Computed values

When SnC in No. 156 is calculated with PET-OMAD-S (machine-learned potential), the volume is 15.9 Å³ per atom.